| formula | space group | case | functional | density of states within about 0.4 eV of the Fermi level [states/eV per atom] |
|---|---|---|---|---|
| La$_{3}$Sn$_{4}$Bi | I4/mcm | neutral Bi vacancy (VBi), simulation box of 32 atoms | DFT (LDA) | 0.567 |